amorphous In-Zn-O with In:Zn = 1:5, O atom (bonded to 2 In and 2 Zn; 2.98 Å from the defect) at an O vacancy holding two H (charge 0; as two H on metals; the missing O was bonded to 4 Zn; nearest metals Zn at 1.9 Å, Zn at 1.9 Å, Zn at 2.3 Å, Zn at 2.4 Å and Zn at 3.1 Å) by LAK on r²SCAN geometries (remark: such values missed their lab check; a learned potential made the glass) -> electric quadrupole coupling constant C_Q of the O-17 nucleus 2.81 MHz
gaseous In(PH2)Cl2 by ωB97X-D3(BJ) -> dipole moment 3.06 D
a-In-Si-O (In:Si = 5:1) containing an H_i defect, 155-atom cell, configuration 3 by HISS + transition-state theory with r²SCAN prefactors (remark: a learned potential made the glass; the activation energy is too high, to judge by measurements on In-Ga-Zn oxides) -> log₁₀ D_eff (cm² s⁻¹) at 400 °C, accounting for trapping in charge state -1, with the Fermi level at the conduction-band minimum -12.7
gaseous HfCp(NH2), name: amido(cyclopentadienyl)hafnium by binary-encounter-Bethe (BEB) theory on G0W0 levels//ωB97X-D3(BJ) (remark: not checked against measurements; spin-contaminated) -> total cross section for ionization by electron impact at 50 eV 21.0 Å², total cross section for ionization by electron impact at 70 eV 21.4 Å², total cross section for ionization by electron impact at 100 eV 20.4 Å², total cross section for ionization by electron impact at 200 eV 15.7 Å², total cross section for ionization by electron impact at 500 eV 9.06 Å², total cross section for ionization by electron impact at 1000 eV 5.46 Å²
wurtzite zinc oxide, palladium incorporated on the zinc sublattice, charge -1, spin 1/2, about Cs symmetry, nucleus: O with 3 Zn at 1.90 to 1.91 Å, 2.61 Å from the atom with the most spin by r²SCAN on HSE06 geometries -> eQV_zz/h at the ¹⁷O nucleus 2.94 MHz, net unpaired spin inside the atomic Voronoi polyhedron 0.005 electrons
gas-phase reaction between SiCl(CH₃)₃ and NH₂ yielding SiCl(CH₂)(CH₃)₂ and NH₃ by abstraction by ωB97M-V//ωB97X-D3(BJ) (remark: this method missed its lab check on activation energies) -> 298 K activation enthalpy for the doublet channel measured from the separated-reactant asymptote 33.3 kJ/mol
amorphous mixed oxide of indium, gallium and zinc in the atomic proportions 2:3:1, Ga atom (bonded to 4 O at 1.83 to 1.88 Å) (the higher in coupling of 2 such), defect-free quenched configuration #8 by LAK on r²SCAN geometries (remark: such values missed their lab check; a learned potential made the glass) -> ⁷¹Ga quadrupolar coupling constant C_Q 20.5 MHz
the first transition state in the aqueous oxidation of the Si-Si bond of SiH-Si at a corner of a ten-atom cage cut from silicon and capped with H, as on a (111) face (a cluster model of silicon) by H2O2 with NH3, 3 further explicit waters, etchant at 1 mol/L, its parts already together, multistep oxidation; at this point: Si-O forms by B3LYP-D4/C-PCM -> Si-Si bond distance (bond to the leaving group) 2.346 Å, imaginary frequency magnitude 100 cm-1
TiF₂ adsorbed on Al-terminated Al₃Ti(110) precovered with 10.7 C per nm², surface cell area 1.4 nm² by RPBE//rev-vdW-DF2 (remark: the same calculation in rev-vdW-DF2 missed its lab check on clean surfaces; the surface itself rearranges; the layer rearranges into a lower form than its reference; an adsorbed state may be short-lived; the layer has a lower arrangement that the search missed; may include a further rebuilding of the surface) -> formation energy with Ti(s), HF(g) and H₂(g) as reference states -5.56 eV, adsorption energy difference from the bare surface (positive if weaker) -2.27 eV
amorphous mixed oxide of indium, gallium and zinc in the atomic proportions 3:1:1, Zn atom (with a share of the trapped electrons; neighbours O at 2.00, 2.02 and 2.07 Å; nearest metal In at 2.60 Å; 4.19 Å from the defect) at interstitial H (charge -1; as a hydroxyl; nearest metals Zn at 2.4 Å, In at 2.6 Å, Ga at 2.6 Å, In at 2.7 Å and In at 2.9 Å) by LAK ΔSCF on r²SCAN geometries (remark: not checked against measurements; a learned potential made the glass; metals trap two of the electrons, and in HSE06 such forms are almost never as stable as charge +1; includes a lasting rearrangement of the glass; without the cell's charged background, about 0.2 eV higher per unit of positive charge) -> Zn 2p XPS binding energy shift vs. the mean over Zn atoms in the defect-free film 0.15 eV
the gas-phase protolysis Sn(CH3)Cl3 + HCl → SnCl4 + CH4 by ωB97X-D3(BJ) -> entropy of reaction at 298 K and 1 bar -22.9 J/(mol K), ΣZPE(products) − ΣZPE(reactants) 7.4 kJ/mol
bulk InP (F-43m) in which Hg substitutes for 6.25% of the In (N_Hg = 1.2×10²¹ cm⁻³), neutral dopants in a periodic supercell, lattice constants fixed at the undoped r2SCAN+rVV10 values, without SOC by HSE06 on r²SCAN geometries (remark: not checked against measurements) -> free-hole density normalized to the dopant density (p/N_dop) 1, calculated intrinsic band gap of the host material 1.389 eV
c-indium oxide, magnesium–nitrogen complex (Mg_In–N_O), charge +2, C1 symmetry, local vibrational mode: the 2nd highest of 2, in a phonon gap by RPBE at r²SCAN's lattice (remark: its lab check passed, but had no case like this; may lie within the host's longitudinal optical band) -> vibrational frequency in the harmonic approximation 271 cm-1
TiN(111), with a full layer of NH in the places of the next N, reaction N-H* + Sn(NMe2)4 → N-Sn(NMe2)3* + HNMe2 (first ligand exchange), 0.93 nm² cell by r²SCAN+rVV10 (remark: this method missed its lab check on barriers; a lower path may exist; a structure isn't fully relaxed; the saddle covers only part of the step) -> forward reaction barrier from the adsorbed state 0.87 eV, transition-state energy relative to the separated reactants -0.01 eV, Ea,rev (from adsorbed products) 1.50 eV, max(Ej − Ei) over all states i and later states j of the reaction path, including the desorbed state 0.87 eV
amorphous In-Ga-O with In:Ga = 1:2, O atom (bonded to 1 In and 2 Ga at 1.84 to 2.16 Å) (the lower in coupling of 2 such), defect-free quenched configuration #5 by LAK on r²SCAN geometries (remark: such values missed their lab check; a learned potential made the glass) -> electric quadrupole coupling constant C_Q of the O-17 nucleus 3.57 MHz
cuprite (cuprous oxide), zinc–vacancy complex (Zn_Cu–V_O), ground-state structure at each charge state q by DD-r²SCAN (remark: not checked against measurements) -> trap level Et − Ev (0/−1) 1.71 eV, pressure coefficient of the (0/-1) charge transition level with respect to the valence band edge 9 meV/GPa, d(EC − ET)/dp, 0/-1 level 12 meV/GPa
amorphous mixed oxide of indium, gallium and zinc in the atomic proportions 1:3:2, Zn atom (bonded to 4 O; 3.56 Å from the defect) at an O vacancy (charge +2; the missing O was bonded to 2 In and 1 Ga; nearest metals In at 2.2 Å, Ga at 2.8 Å, In at 3.0 Å, Zn at 3.2 Å and Ga at 3.3 Å) by r2SCAN (remark: such values missed their lab check; a learned potential made the glass) -> ⁶⁷Zn NMR quadrupolar coupling parameter C_Q 22.5 MHz, η (EFG) 0.43
SiHCl₃* → SiHCl₂* + Cl* on Ni-precovered, Si-terminated NiSi₂(111) (15.6 Ni/nm²), surface cell area 1.15 nm² by rev-vdW-DF2 (remark: a reactant or product has no intact minimum) -> Si–Cl distance in the transition state, breaking bond 2.34 Å, abs(ν_imag) at the TS, rigid slab 50 cm-1, q_Bader(ads) at the TS -0.33 e
wurtzite gallium nitride in P6₃mc, aluminum–manganese complex (Al_Ga–Mn_Ga), charge -1, spin 5/2, about C1 symmetry, nucleus: Ga with 4 N at 1.91 to 1.96 Å, 3.19 Å from the atom with the most spin by PBEsol on HSE06 geometries (remark: the isotropic part lacks core polarization) -> isotropic hf interaction constant a of ⁶⁹Ga 11.9 MHz, ⁶⁹Ga anisotropic hyperfine parameter b (A∥ = a + 2b) 0.63 MHz
monolayer PtSe2 on a polar monolayer of CuBiP2S6, √3×√3 on 1×1 cells, rotated by 30°, the polar layer strained to fit, the polar layer's dipole towards PtSe2, which lies on its side with the Cu by rev-vdW-DF2 (remark: not checked against measurements) -> PtSe₂ CBM referenced to the vacuum level on the polar-layer side -4.855 eV
bare In0.5Ga0.5As(110), O atom (bonded to O, and to As of the surface) of intact adsorbed O3, coverage 0.69 per nm² by PBEsol ΔSCF on r²SCAN+rVV10 geometries (remark: not checked against measurements; the alloy is an ordered stand-in; at best metastable, as a reacted form is lower; less sure, as electrons probably drifted into a level that the hole pulls down) -> O 1s binding energy minus that of O bonded to O in gaseous O₃ -5.12 eV
Si0.5Ge0.5(100), with OH on each dimer's Si and H on its Ge, on alternate sides of the row, Ti atom (in Cl3Ti; bonded to 3 Cl, and to O of the surface) of the adsorbed product of the step O-H* + TiCl4 → O-TiCl3* + HCl, coverage 0.82 per nm² by r²SCAN ΔSCF on r²SCAN+rVV10 geometries (remark: not checked against measurements; one random arrangement of the alloy; the product may have lower forms; less sure for a transition metal in a compound) -> Ti 2p3/2 XPS shift due to initial-state effects, relative to Ti with 4 bonded Cl neighbors in TiCl₄ vapor -0.80 eV
F-covered Cu(100) at a coverage of 11.8 F atoms/nm², starting from the clean surface, reaction F(g) → F(surface), 1.01 nm² surface cell by RPBE//r²SCAN+rVV10 (remark: r2SCAN+rVV10 missed its lab check; a rebuilt layer, which a real surface needn't reach) -> ΔEr averaged over coverage from 0 to this value -3.37 eV
otherwise clean 2×4-reconstructed GaP(001) with mixed (heteronuclear) dimers, reaction H2(g) + Cl* → H* + HCl(g) (exchange with a surface group; the molecule's H atom bonds to the surface group's Cl atom, and the rest of the molecule stays on the surface) at a surface Ga atom, H adsorbed on a neighboring P atom, simulation cell of 2.36 nm² by transition-state theory on RPBE//r²SCAN+rVV10 (remark: not checked against measurements) -> lg(r/s⁻¹) per vacant site for reaction from the gas phase at 400 °C and 1 Torr -7.5, lg(r/s⁻¹) per vacant site for reaction from the gas phase at 550 °C and 1 Torr -5.5, lg(r/s⁻¹) per vacant site for reaction from the gas phase at 700 °C and 1 Torr -4.1
single layer of Ga₂S₃ adopting an α-In₂Se₃-type lattice, ε = -1% biaxial, coherent polarization switching path with the lattice fixed, start with the fourfold metal at the bottom and sixfold on top, s the all-atom path length by r²SCAN+rVV10 (remark: not checked against measurements) -> middle-anion height above the mean metal plane at s = 1.97 Å 0.00 Å
F-43m BP host with beryllium incorporated at 1.56% of the boron lattice positions (6.7×10²⁰ cm⁻³), neutral dopants on a regular lattice, r2SCAN cell of the dopant-free crystal, SOC off by r2SCAN (remark: not checked against measurements) -> M_rms·V_cell for dopant scattering of holes (q = 0.60 Å⁻¹, states 0.33 eV from Ev) 29 eV Å³
disilicon dinitride oxide, Si primary knock-on atom (PKA), in sinoite (c < b < a), an atom bonded to 3 N and 1 O in a 200-atom cell at 0 K, recoiling along [-0.25 0.69 1], 46° off-bond, 0.5 Å from the O atom 3.3 Å ahead, one 46.9 eV recoil event by HSE06 on r²SCAN geometries (remark: not checked against measurements) -> trajectory maximum of E_pot − E_pot(perfect crystal) 35.38 eV
one Sc atom filling a single Ti vacancy 1.8 Å beneath the Si-terminated (111) facet of TiSi₂ (C54), a < b < c setting by rev-vdW-DF2 (remark: this method missed its lab check on pure metals; the clean surface is partly reconstructed) -> substitution energy E_sub (Sc on the Ti site, elemental solid reference states) -0.06 eV, energy of the impurity at this site relative to the same kind of site 4.7 Å deep (negative means more stable here) -0.68 eV
alpha-alumina, lanthanum–yttrium complex (La_Al–Y_Al), ground-state structure at each charge state q by r2SCAN (remark: not checked against measurements) -> trap level Et − Ev (+1/0) 0.46 eV, pressure coefficient of the (+1/0) charge transition level with respect to the valence band edge 4 meV/GPa, d(EC − ET)/dp, +1/0 level 45 meV/GPa
Bi diffusion along the coincidence interface of Cu(111) with bcc Ta(110), 14:10 surface unit cells, twist angle 10.2°, in-plane strain in Ta of 3.1% and -2.7% by RPBE (remark: the same calculation in r2SCAN missed its lab check; an idealized interface) -> migration barrier of the Bi_Cu–V_Cu complex in the [1̄01] direction 1.22 eV, migration barrier of the Bi_Cu–V_Cu complex in the [12̄1] direction 1.22 eV
polar orthorhombic (Pca21) HfO2 with Ba on 6.25% of the cation sites and W on 6.25% of the cation sites, stress-free, one quasi-random Hf28Ba2W2O64 cell by r²SCAN+rVV10 -> effective coordination number of Ba 7.0, mean interatomic distance from Ba to its bonded neighbors 2.498 Å, effective coordination number of Hf 6.5, mean interatomic distance from Hf to its bonded neighbors 2.130 Å, effective coordination number of W 6.0, mean interatomic distance from W to its bonded neighbors 1.960 Å
β-phase Si₃N₄(0001) at coverages of 6.0 NH₂ nm⁻² and 6.0 NH nm⁻², reaction N-H* + N-Mg(C5H5)* → (N)2Mg* + CpH (later ligand exchange; following N-H* + MgCp2 → N-Mg(C5H5)* + CpH; the grafted Mg is bonded to one N and two NH2 of the surface), 1.50 nm² supercell by RPBE//r²SCAN+rVV10 (remark: r2SCAN+rVV10 missed its lab check on barriers) -> energy barrier 1.27 eV, activation barrier for the reverse reaction, starting from the adsorbed products 0.42 eV, overall barrier Eb (biggest climb from any state to a downstream state, up to and including desorption) 1.27 eV